First-principles data

| Compound | Symmetry | System | Method | Remark | Bulk modulus [GPa] |
|---|---|---|---|---|---|
| In4PSb3 | Cm | - | PET-MAD-S 1.6 (machine-learned potential) | - | 47 |
| TiZr2S6 | Immm, no. 71 | - | MACE-MPA-0 (machine-learned potential) | doubtful: it relaxed to a cell whose proportions differ from the given one's by over 8% | 103 |
| La2ScGaO6 | P2_1/c, no. 14 | on the lattice of La2ScInO6 | MACE-MPA-0 (machine-learned potential) | - | 102 |
| Sr2ScNbO6 | P4/mmm | - | MACE-MPA-0 (machine-learned potential) | - | 146 |
| Cd4SSe2Te | P3m1, no. 156 | - | Stillinger-Weber (force field) | - | 51 |
| Pt4Ga7Al | Amm2, no. 38 | - | PET-OMat-S (machine-learned potential) | - | 97 |
| YPdSb | F-43m, no. 216 | on the lattice of YNiSb | GGA-PBEsol | - | 163 |
| TiHf2NbSi4 | Pmmm, no. 47 | - | PET-OMat-S (machine-learned potential) | - | 132 |